crystal  case  theory  remark  stable defect charge at EF − EV = 0, with EV that of Si [e]  q(EF = EC), Si [e]
interstitial H near the Si(111)/Si3N4 interface  interface 1, 5.8 Å deep in Si, 2 bonded Si neighbours when charged +1, 1 when charged -1  TASK  one site in one model; shallow levels aren't counted  1  -1
B_Si + H near the HfO2/Si(001) interface  in amorphous HfO2, 0.0 Å from interface 1, where the upper (001) face of Si meets HfO2  TASK  one site in one model; shallow levels aren't counted; the passivant doesn't stay bonded at the defect; includes a wider rearrangement of the stack  2  0.00
H_i near the interfaces of the ZrO2/SiO2/Si(001) stack  0.3 Å inside a-SiO2, from interface 4, the lower Si(001)/a-SiO2 interface, bonded to 1 O in the +1 charge state and to 1 Si in the -1 state  r2SCAN  one site in one model; shallow levels aren't counted; its depth differs with its charge  1  -1
interstitial H near the interface of HfSiO4 on Si(001)  4.1 Å into the amorphous HfSiO4 from interface 2, the lower (001) face of Si against HfSiO4, bonded to 1 O at charge +1, bonded to 1 Hf + 1 Si at charge -1  TASK  one site in one model; shallow levels aren't counted; includes a wider rearrangement of the stack  1  -1